compound, symmetry, case, method, remark, result
trigonal Ni₃Cu₃Mo₄, P3m1, on the lattice of Mo4Ru3Ni3, DFT (PBEsol), -, net spin moment 0.01 Bohr magnetons per atom
monoclinic SnHgPb₂Se₂S₂, Pm, -, MS-B86bl, doubtful: it includes the strain energy of another functional's geometry, enthalpy of formation -0.27 eV atom⁻¹
orthorhombic IrFeLaSi₂, F222, F222 order, OFR2, -, electronic density of states near the Fermi level (within about 0.4 eV) 0.510 states/eV per atom
trigonal MoWAs₂Br₂, P3m1, +2% biaxial strain in the (0001) plane, TASK, -, calculated bandgap energy 0.72 eV
tetragonal In₅N₃As₂, I4/mmm, -, PET-OMAD-S (machine-learned potential), -, bulk modulus 83 GPa
PbZn3SeTe3, Amm2, on the lattice of HgZn3SeTe3, r2SCAN meta-GGA, -, electronic density of states near the Fermi level (within about 0.2 eV) 0.193 states/eV per atom
tetragonal Sr₂CdPBi, P4/mmm, -, PET-MAD-S 1.6 (machine-learned potential), -, bulk modulus 36 GPa
orthorhombic PbRb₂Te₂, Ibam, -, DFT (PBEsol), -, enthalpy of formation -0.72 eV atom⁻¹
cubic Cu₃Mo, Fm3̄m, -, DFT-LDA, -, electronic density of states near the Fermi level (within about 0.2 eV) 0.776 states/eV per atom; Fermi-surface average of vF 2.558 10⁵ m/s
UIrSb, F-43m, -, BEEF-vdW, -, calculated bandgap energy 0.00 eV
rhombohedral Al₃Ga₄NAs₆, R3m, -, MACE-MPA-0 (machine-learned potential), -, volume per atom 21.7 Å^3/atom
cubic Cu₂NaRbH₄, F4̄3m, -, HSE06 hybrid DFT, -, conduction-band effective mass 0.57 mₑ